Q: What does PET-OMat-S (machine-learned potential) give for RuNiSi4 in P4/mmm?
A: The bulk modulus is 152 GPa.

Q: What does MACE-MPA-0 (machine-learned potential) give for Ba3ZrTi2O9 in P-3m1?
A: The bulk modulus is 157 GPa.

In experiments on Ir (Fm-3m), the bulk modulus is 360 GPa (fcc, 300 K, MgO pressure medium, to 35 GPa, XRD compression).
Q: What does GGA-PBE give for fcc Ir in Fm-3m?
A: The bulk modulus is 350 GPa.

Task: estimate the PET-MAD-S 1.6 (machine-learned potential) result for AgWK2I6 in Fm-3m.
Answer: bulk modulus 24 GPa

Task: estimate the PET-OMat-S (machine-learned potential) result for Pt10LaNa in P6/mmm.
Answer: bulk modulus 165 GPa

Task: estimate the r²SCAN result for Ca2Sb in I4/mmm (on the lattice of La2Sb).
Answer: bulk modulus 26 GPa

Q: What does PET-OMat-S (machine-learned potential) give for PtNi2GaAl2 in Cmmm?
A: The bulk modulus is 162 GPa.

Q: What does PET-OMat-S (machine-learned potential) give for Ga4Rh6YLa in P6/mmm?
A: The bulk modulus is 141 GPa.

Q: What does GGA-PBEsol give for AlIn3N4 in R-3m?
A: The bulk modulus is 195 GPa.

Task: estimate the PET-OMat-S+D3(BJ) (machine-learned potential) result for HLuO2 in Pa-3 (on the lattice of HInO2).
Answer: bulk modulus 184 GPa

In experiments on TiO2 (P42/mnm), the bulk modulus is 203 GPa (rutile, isothermal, pressure derivative assumed 4, static compression).
Q: What does PET-OMAD-S (machine-learned potential) give for rutile TiO2?
A: The bulk modulus is 218 GPa.

When LiF (Fm-3m) is measured, the bulk modulus is 67 GPa (rocksalt, adiabatic).
Q: What does SCAN give for rock-salt LiF?
A: The bulk modulus is 80 GPa.